Simulation summary

Crystal & Symmetry & System & Functional & Remark & Result \\
\hline
zinc-blende gallium arsenide & F-43m & silicon–copper complex (SiGa–CuGa), lowest-energy structure taken separately for each charge & DD-r2SCAN & - & trace of the relaxation volume tensor for q = -1, E_F at the VBM -8.3 Å³; V_rel (q = -1, E_F = CBM) -26.6 Å³; (dE_f/dε_∥)_min over orientations, (001) biaxial strain, tension positive, q = -1, E_F = E_VBM 41 meV/%; upper bound over defect orientations of the formation energy change per unit tensile biaxial strain in the (001) plane, charge -1, Fermi level at VBM 46 meV/%; strain sensitivity of the defect formation energy under [110] uniaxial tensile stress, signed minimum over orientations (q = -1, Fermi level at VBM) 20 meV/%; max ∂E_form/∂ε for [110] uniaxial stress, tension positive, maximum taken over orientations, charge state q = -1, ε_F = VBM 23 meV/% \\
B4 zinc oxide & - & substitutional silver impurity at the zinc site (AgZn), lowest-energy structure taken separately for each charge & HSE06 & not checked against measurements & trace of the relaxation volume tensor for q = -1, E_F at the VBM 7.5 Å³; V_rel (q = -1, E_F = CBM) 4.9 Å³; strain derivative of the defect formation energy, dE_f/dε, for biaxial tension in the (001) plane, q = -1, E_F at the VBM -60 meV/%; formation energy strain slope, uniaxial tension ∥ [100], q = -1, E_F − E_VBM = 0 -17 meV/% \\
Ta2N & P-31m & interstitial C, most stable site, C takes a site of N and pushes that atom out, C next to 6 Ta, host N displaced off the lattice sites & r2SCAN & rough, from a coarse k-mesh & Ω_rel 4.1 Å³ \\
CuAu-I ordered InGaAs2 & P-4m2 & Te on As's site next to a vacancy of In, an ordered alloy, in its lowest form at each charge & DD-r2SCAN & not checked against measurements & trace of the relaxation volume tensor for q = -2, E_F at the VBM -14.6 Å³; V_rel (q = -2, E_F = CBM) -46.5 Å³; strain derivative of the defect formation energy, dE_f/dε, for biaxial tension in the (001) plane, q = -2, E_F at the VBM 153 meV/%; minimum strain derivative of the defect formation energy over orientations, uniaxial tension along [100] of the tetragonal cell, charge state -2, Fermi level at the VBM 68 meV/%; upper limit over orientations of the formation energy vs. tensile strain slope, [100] uniaxial stress in the tetragonal setting, charge -2, Fermi energy at the valence band edge 82 meV/% \\
cubic boron nitride & F-43m & interstitial chromium (Cr(i)), at the energy minimum of the migration path & HSE06 & not checked against measurements & relaxation volume of the defect with charge 0 16.4 Å³ \\
tetragonal hafnium silicate & I41/amd & interstitial antimony (Sb(i)), at the energy minimum of the migration path & PBEsol & a rival form or path lies close; not checked against measurements & trace of the relaxation volume tensor for q = -1, E_F at the VBM 20.9 Å³; V_rel (q = -1, E_F = CBM) 17.2 Å³ \\
HfO2 & Pca21 & N on O's site next to N on O's site, in its lowest form at each charge & r2SCAN & the spin is unsure; not checked against measurements & trace of the relaxation volume tensor for q = +2, E_F at the VBM 7.2 Å³; V_rel (q = +2, E_F = CBM) 10.8 Å³; strain derivative of the defect formation energy, dE_f/dε, for biaxial tension in the (001) plane, q = +2, E_F at the VBM -100 meV/%; formation energy strain slope, uniaxial tension ∥ [100], q = +2, E_F − E_VBM = 0 -21 meV/% \\
w-aluminum nitride & - & sulfur–oxygen complex (SN–ON), lowest-energy structure taken separately for each charge & HSE06 & not checked against measurements & relaxation volume of the defect with charge 0 16.8 Å³; rate of change of formation energy with (001) in-plane biaxial tensile strain at charge 0 -299 meV/%; rate of change of the formation energy with uniaxial-stress tensile strain along [100], q = 0, lowest value over orientations -161 meV/%; strain derivative of the defect formation energy for uniaxial stress along [100] (tensile strain positive), charge state 0, maximum over defect orientations -61 meV/% \\